First-principles data

crystal; symmetry; case; method; vacuum work function [eV]
Ce2Co2Ge2C; C2/m; (001) surface; r2SCAN; 2.67
tetragonal Nb₄NiGe(102) slab; #124; spin-paired calculation; r2SCAN; 3.94
orthorhombic Zr₃Ag₄Zn₂(101) slab; #66; -; r2SCAN+rVV10; 4.09
tetragonal Sr₂MnRuO₆(121) slab; #87; -; r2SCAN; 4.15
TlLaI; P4/nmm; (001) surface; r2SCAN+rVV10; 3.50
rhombohedral La₄Rh₂Br₃(0001) slab; #166; -; r2SCAN+D4; 4.89
rhombohedral Y₂Ni₃Ir(011̄5) slab; #166; spin-paired calculation; PBEsol; 3.71
hexagonal BaNbS₃(101̄0) slab; #194; -; r2SCAN; 3.35